Calculated properties

Q: What does DFT (PBE) give for trigonal K2PdC2 (11-20) (P-3m1, trigonal) (10.4 Å slab)?
A: The ionization potential is 2.6 eV.

Task: estimate the PBE+D3(BJ) result for a sheet of B6C3SeS2 (remark: doubtful).
Answer: ionization potential 4.8 eV

Q: What does DFT (r2SCAN) give for orthorhombic ordered Ga0.8Al0.2Sb (100) (Imm2, orthorhombic) (6.5 Å slab)?
A: The ionization potential is 4.9 eV.

Task: estimate the DFT (PBEsol) result for the (100) surface of Zn2BVAs4 (I-4) (5.3 Å film).
Answer: ionization potential 4.8 eV